First-principles data

At the PBEsol on r2SCAN+rVV10 geometries level, a free-standing (100) slab of polar orthorhombic (Pca21) Hf₀.₅Zr₀.₅O₂ with 6 cation layers (spontaneous polarization along c, Hf/Zr/Hf/Zr plane sequence, bare slab) (remark: not checked against measurements; it may have no barrier to the lower form; only metastable) shows a surface energy (mean of both faces) of 1.54 J/m², an energy relative to the bulk monoclinic (P21/c) phase of 464.7 meV per cation and a vacuum level at the polarization's positive face minus that at its negative face of -0.18 eV.

According to r2SCAN+rVV10, a free-standing (111) film of 8 cation layers cut from non-polar orthorhombic (Pbcn) HfO2 (indexed on a 4.9 × 5.7 × 5.2 Å cell, bare) (remark: not checked against measurements; it may have no barrier to the lower form; only metastable) has a surface energy (mean of both faces) of 1.71 J/m², an energy relative to the bulk monoclinic (P21/c) phase of 440.8 meV per cation, an energy above the lowest structure found for this film of 84 meV per cation and a magnitude of the difference between its faces' vacuum levels of 0.00 eV.